Calculated properties

Crystal, Space group, Case, Functional, Calculated electronic band gap [eV]
Pd2PtLa2(001), Immm, 12.1 Å film, DFT (r2SCAN), 0.00